DFT results

B2GP-PLYP-D3(BJ)//ωB97X-D3(BJ) run on the gas-phase ion-pair formation e⁻ + BMe2(PH3) → BMe(PH3)⁺ (rearranged) + CH3⁻ + e⁻ (remark: not checked against measurements; a structure keeps a stray imaginary mode) finished: 0 K thermochemical threshold energy = 9.56 eV